According to GGA-PBEsol, a Bi-on-Al substitution (11-fold site) in Al3Cu2 (space group P-3m1) (substituted fraction x = 1/18) has a substitution energy E_sub of 1.81 eV.

According to GGA-PBEsol, the (100) surface of NiSeO3 (space group Pnma) (8.8 Å film) (remark: not the ground state) has a magnetic moment of 0.40 μ_B/atom.

According to EV93, a Te-on-S substitution (next to 2 Hf and 1 Zr) in a sheet of ordered Hf0.5Zr0.5SSe (substituted fraction x = 1/12) has an ionization potential of 5.55 eV.

At the HSE06 hybrid DFT level, a neutral missing Cu atom (13-fold site) in Au4Cu3 (space group I4/mmm) (calculated in a cell of 35 atoms) shows a mean density of states in a window of roughly ±0.4 eV centred on E_F of 0.241 states/eV per atom.

According to r2SCAN+D3(BJ), Zr3SiS8 (space group P-3m1) has a compression modulus of 39 GPa.

At the AM05 level, AsCu3S4 (space group P-43m) shows a mean density of states in a window of roughly ±0.4 eV centred on E_F of 0.395 states/eV per atom.

According to GGA-PBEsol, ordered V3Mo0.5W0.5Mn4 (space group Fmmm) has a V/N of 11.9 Å^3/atom.

According to r2SCAN meta-GGA, GeHgS (space group P3m1) has a unit-cell edge length a of 3.464 Å, a c of 7.622 Å, a theoretical density of 6.399 g/cm³, an average nearest-neighbor distance of 2.761 Å and a shortest interatomic distance of 2.410 Å.

At the MACE-MPA-0 (machine-learned potential) level, AlInGa2PSb3 (space group Pm) shows a compression modulus of 49 GPa.

At the GGA-PBEsol level, a slab cut parallel to the (100) plane of BaPdSn3 (thickness ~10 Å, Au replacing the outermost Pd atoms) shows an average nearest-neighbor distance of 2.853 Å, a thickness d from the bottommost to the topmost atom of 7.676 Å and a d_NN between a substituted site and the rest of the film of 2.675 Å.

At the PET-OMAD-S (machine-learned potential) level, the (10-10) facet of Cd6Se5Te (space group P31m) (film 19.6 angstroms in thickness) shows a surface formation energy of 0.29 J m⁻².

At the GGA-PBEsol level, a neutral Pt-on-Ga antisite defect in Ga3Ge2PtSr3 (space group P31m) (27-atom supercell, referenced to the pure elements) shows an energy of formation of -0.11 eV.